{"formula": "the reaction CH3* → CH2* + H* on Rh(211)", "xc": "RPBE//rev-vdW-DF2", "activation barrier from the adsorbed reactant [eV]": 0.42}
{"formula": "scission of AlClI* into AlI* and Cl* on γ-TiAl(110) terminated by Al", "xc": "RPBE//rev-vdW-DF2", "activation barrier from the adsorbed reactant [eV]": 0.33}
{"formula": "dissociation of adsorbed Al(CH3)Br2 into adsorbed AlBr2 and CH3 on the Al-terminated Al3Ti(110) surface", "xc": "rev-vdW-DF2", "remark": "this method missed its lab check", "activation barrier from the adsorbed reactant [eV]": 0.33, "energy of the transition state relative to the gas-phase reactant [eV]": -1.54}
{"formula": "elementary step Ta(HCl)(NH2)Cl2(ad) → Ta(NH2)Cl2(ad) + HCl(ad) on ε-TaN(10-11) terminated by N atoms", "xc": "optB88-vdW//rev-vdW-DF2", "remark": "the same calculation in rev-vdW-DF2 missed its lab check; a reactant or product has no intact minimum", "activation barrier from the adsorbed reactant [eV]": 0.24}
{"formula": "H2* dissociation into 2 H* on the Al/Co-terminated CoAl(110) surface", "xc": "optB88-vdW//rev-vdW-DF2", "remark": "the same calculation in rev-vdW-DF2 missed its lab check; it probably has a faster way to split; the saddle is mainly another motion than the bond's breaking", "activation barrier from the adsorbed reactant [eV]": 0.08, "energy of the transition state relative to the gas-phase reactant [eV]": 0.03}
{"formula": "the reaction CH3CHCHC* → CH2CHCHC* + H* on Si-terminated tetragonal WSi2(112)", "xc": "rev-vdW-DF2", "remark": "this method missed its lab check", "activation barrier from the adsorbed reactant [eV]": 1.19}
{"formula": "reaction Ti(N(CH3)2)2(NH3)(Cp)* → Ti(N(CH3)2)2(Cp)* + NH3* on N/Ti-terminated TiN(100)", "xc": "optB88-vdW//rev-vdW-DF2", "remark": "the same calculation in rev-vdW-DF2 missed its lab check", "activation barrier from the adsorbed reactant [eV]": 0.08}
{"formula": "loss of the cyclic CCH2CH2CHCHCH2CH2CH ligand from adsorbed Ir(cyclo-CCH2CH2CHCHCH2CH2CH) to the Ir(211) surface, leaving Ir*", "xc": "RPBE//rev-vdW-DF2", "remark": "a much lower path may exist", "activation barrier from the adsorbed reactant [eV]": 1.71}
{"formula": "surface decomposition of Cu(CH3)* to Cu* + CH3* over Cu(111)", "xc": "rev-vdW-DF2", "remark": "this method missed its lab check", "activation barrier from the adsorbed reactant [eV]": 0.51}
{"formula": "dissociation of adsorbed CH3CH(CH3)OH into adsorbed CH3CH(CH3)O and H on W(110)", "xc": "optB88-vdW//rev-vdW-DF2", "remark": "the same calculation in rev-vdW-DF2 missed its lab check", "activation barrier from the adsorbed reactant [eV]": 0.33, "energy of the transition state relative to the gas-phase reactant [eV]": -0.76}
{"formula": "CHCHO* fragmentation step giving HCO* + CH* on an Co(0001) slab", "xc": "rev-vdW-DF2", "remark": "this method missed its lab check", "activation barrier from the adsorbed reactant [eV]": 0.69}
{"formula": "dissociation of adsorbed CH3CHCHC into adsorbed CH3CCHC and H on Ru(10-11)", "xc": "optB88-vdW//rev-vdW-DF2", "remark": "the same calculation in rev-vdW-DF2 missed its lab check", "activation barrier from the adsorbed reactant [eV]": 0.45}
{"formula": "reaction NbH3(Cp)* → NbH2(Cp)* + H* on Si-terminated NbSi2(10-12)", "xc": "optB88-vdW//rev-vdW-DF2", "remark": "the same calculation in rev-vdW-DF2 missed its lab check; the surface itself rearranges", "activation barrier from the adsorbed reactant [eV]": 0.31}
{"formula": "the reaction CHCCHCO* → CCCHCO* + H* on Si-terminated CoSi2(111)", "xc": "RPBE//rev-vdW-DF2", "activation barrier from the adsorbed reactant [eV]": 1.41, "energy of the transition state relative to the gas-phase reactant [eV]": -0.47}
{"formula": "ScCl2(a) → ScCl(a) + Cl(a) on Al3Sc(111)-Al/Sc", "xc": "rev-vdW-DF2", "remark": "this method missed its lab check", "activation barrier from the adsorbed reactant [eV]": 0.86}
{"formula": "SiHCl3* -> SiCl3* + H* on PtSi(011) with Si termination, in the b < a < c setting", "xc": "r2SCAN+rVV10//rev-vdW-DF2", "remark": "the same calculation in rev-vdW-DF2 missed its lab check", "activation barrier from the adsorbed reactant [eV]": 0.29, "energy of the transition state relative to the gas-phase reactant [eV]": -0.12}
{"formula": "the reaction MoCp(CO)(NO)* → MoCp(NO)* + CO* on Mo(321)", "xc": "r2SCAN+rVV10//rev-vdW-DF2", "remark": "the same calculation in rev-vdW-DF2 missed its lab check; the barrier may be far too high, as the path may not begin at the reactant's lowest pose; only an estimate, as no saddle converged", "activation barrier from the adsorbed reactant [eV]": 0.56}
{"formula": "dissociation of cyclo[C(CH2CH3)(SiCl2)CHCHCHCH]* into cyclo[C(CH2CH3)(SiCl)CHCHCHCH]* and Cl* on the Ni-terminated (100) slab of δ-Ni2Si (b < a < c)", "xc": "optB88-vdW//rev-vdW-DF2", "remark": "the same calculation in rev-vdW-DF2 missed its lab check", "activation barrier from the adsorbed reactant [eV]": 0.27}
{"formula": "the reaction NH* → H* + N* on Si-terminated TiSi(210) (axes b < c < a)", "xc": "optB88-vdW//rev-vdW-DF2", "remark": "the same calculation in rev-vdW-DF2 missed its lab check", "activation barrier from the adsorbed reactant [eV]": 1.54}
{"formula": "CH3CH2CH3(a) → CH3CH2CH2(a) + H(a) on RhAl(110)-Al/Rh", "xc": "rev-vdW-DF2", "remark": "this method missed its lab check", "activation barrier from the adsorbed reactant [eV]": 0.83, "energy of the transition state relative to the gas-phase reactant [eV]": 0.45}
{"formula": "*SiCl3I → *SiCl2I + *Cl on NiSi2(111) (Si-terminated)", "xc": "rev-vdW-DF2", "remark": "this method missed its lab check", "activation barrier from the adsorbed reactant [eV]": 0.93, "energy of the transition state relative to the gas-phase reactant [eV]": 0.43}
{"formula": "dissociation of adsorbed CH3CH2I into adsorbed CH2CH2I and H on Ni(111)", "xc": "RPBE//rev-vdW-DF2", "remark": "further bonds break past the saddle", "activation barrier from the adsorbed reactant [eV]": 1.23, "energy of the transition state relative to the gas-phase reactant [eV]": 1.07}
{"formula": "reaction Al(C2H5)(dmap)* → Al(C2H5)* + dmap* on Al-terminated θ-CuAl2(001)", "case": "dmap: 1-dimethylamino-2-propoxide", "xc": "r2SCAN+rVV10//rev-vdW-DF2", "remark": "the same calculation in rev-vdW-DF2 missed its lab check; DFT didn't follow the whole path", "activation barrier from the adsorbed reactant [eV]": 1.21}
{"formula": "reaction AlCpCl* → AlCl* + (Cp)* on Al/Ni-terminated NiAl(110)", "xc": "optB88-vdW//rev-vdW-DF2", "remark": "the same calculation in rev-vdW-DF2 missed its lab check", "activation barrier from the adsorbed reactant [eV]": 0.53}
{"formula": "MoO(NH2)(ad) → Mo(NH2)(ad) + O(ad) on β-Mo2N(001) (Mo/N-terminated)", "xc": "optB88-vdW//rev-vdW-DF2", "remark": "the same calculation in rev-vdW-DF2 missed its lab check", "activation barrier from the adsorbed reactant [eV]": 1.76}
{"formula": "decomposition of surface-bound Ru(PF3) to Ru* and PF3* on Al-terminated RuAl (100)", "xc": "optB88-vdW//rev-vdW-DF2", "remark": "the same calculation in rev-vdW-DF2 missed its lab check", "activation barrier from the adsorbed reactant [eV]": 1.49}
{"formula": "SiH2Cl(a) → SiH2(a) + Cl(a) on the (110) face of CsCl-prototype RuSi terminated by both Ru and Si", "xc": "rev-vdW-DF2", "remark": "this method missed its lab check", "activation barrier from the adsorbed reactant [eV]": 0.78}
{"formula": "reaction Co(cyclo[CCHCHCHCH])(Cp)* → Co(Cp)* + cyclo[CCHCHCHCH]* on Co/Si-terminated CoSi(100)", "xc": "r2SCAN+rVV10//rev-vdW-DF2", "remark": "the same calculation in rev-vdW-DF2 missed its lab check; the energy of spin polarization is rev-vdW-DF2's; the slab's lower magnetic state isn't used", "activation barrier from the adsorbed reactant [eV]": 0.98}
{"formula": "CNH(ads) → NH(ads) + C(ads) on Si-terminated Mo5Si3(110)", "xc": "rev-vdW-DF2", "remark": "this method missed its lab check", "activation barrier from the adsorbed reactant [eV]": 1.35}
{"formula": "CH3C(a) → CH2C(a) + H(a) on Ti5Si3(0001)-Si/Ti", "xc": "RPBE//rev-vdW-DF2", "remark": "the program warned about an electronic state; its magnetic state may differ from rev-vdW-DF2's; the barrier may be too low, as DFT didn't follow the whole path", "activation barrier from the adsorbed reactant [eV]": 0.87}
{"formula": "decomposition of adsorbed Ta((CH3)3CN) to an adsorbed Ta atom and adsorbed (CH3)3CN on the Si-terminated (10-12) surface of TaSi2", "xc": "optB88-vdW//rev-vdW-DF2", "remark": "the same calculation in rev-vdW-DF2 missed its lab check", "activation barrier from the adsorbed reactant [eV]": 1.07}
{"formula": "reaction Al(acac)(CH3)2* → Al(acac)(CH3)* + CH3* on Al/Ir-terminated IrAl(110)", "case": "acac: acetylacetonate", "xc": "optB88-vdW//rev-vdW-DF2", "remark": "the same calculation in rev-vdW-DF2 missed its lab check; a bond is so stretched that an adsorbate may be little more than its pieces", "activation barrier from the adsorbed reactant [eV]": 0.29}